Simulation summary

Calculations on Hf2InC MAX phase (P63/mmc) (r2SCAN structure) with LAK yield a mean Fermi velocity of 7.68 ×10⁵ m/s.